## ordered In0.375Ga0.625Se0.625S0.375 [#156], (0001) in-plane biaxial strain of +1.5%
rev-vdW-DF2 results
volume per atom: 26.0 A^3/atom

## Mo-Ag compound MoAg [#166]
MACE-MPA-0 (machine-learned potential) results
volume per atom: 16.5 A^3/atom